First-principles data

Experimentally, the (001) surface of MgO (Fm-3m) has a surface energy of 1.2 J/m² ((001) face, extrapolated to 0 K, cleavage or contact angle). Calculations on the (001) facet of rocksalt magnesium oxide (thickness t = 10.5 Å) with WC (remark: doubtful: it includes the strain energy of another functional's geometry) yield a surface formation energy of 1.0 J m⁻².

Calculations on the (110) facet of thortveitite (scandium disilicate) (thickness t = 10.2 Å) with LDA (remark: doubtful: it includes the strain energy of another functional's geometry) yield a surface formation energy of 1.3 J m⁻².

With WC, we obtain for the (11-20) facet of Al3SbAs2 (space group No. 156) (thickness t = 8.3 Å) (remark: doubtful: it includes the strain energy of another functional's geometry) a surface formation energy of 0.7 J m⁻².

With PBE, we obtain for the (10-10) facet of Mg2Li (space group No. 155) (thickness t = 7.9 Å) a surface formation energy of 0.7 J m⁻².

Calculations on the (100) facet of tetragonal barium metaplumbate (space group No. 140) (thickness t = 9.0 Å) with MACE-MPA-0 (machine-learned potential) yield a surface formation energy of 0.7 J m⁻².

Calculations on the (010) surface of GaAl2P2As (space group Imm2) (3.9 Å film) with PET-OMAD-S (machine-learned potential) yield a surface formation energy of 0.7 J m⁻².

With PBE, we obtain for the (001) facet of PtW (space group No. 51) (thickness t = 19.9 Å) a surface formation energy of 2.2 J m⁻².

With SevenNet-l3i5 (machine-learned potential), we obtain for the (010) facet of Au3Pt (space group No. 12) (thickness t = 7.1 Å) a surface formation energy of 1.2 J m⁻².

With PBEsol, we obtain for the (110) surface of Li2AgAl (space group F-43m) (8.8 Å film) a surface formation energy of 1.0 J m⁻².

With optB88-vdW, we obtain for the (11-20) surface of MgScAlO4 (space group R3m) (8.1 Å film) (remark: doubtful: it includes the strain energy of another functional's geometry) a surface formation energy of 1.6 J m⁻².

Calculations on the (001) facet of MoW2Si6 (space group No. 69) (thickness t = 13.6 Å) with PBEsol yield a surface formation energy of 2.6 J m⁻².

With MACE-MPA-0+D3(BJ) (machine-learned potential), we obtain for the (010) facet of Zn2NCl (space group No. 33) (thickness t = 10.9 Å) a surface formation energy of 0.9 J m⁻².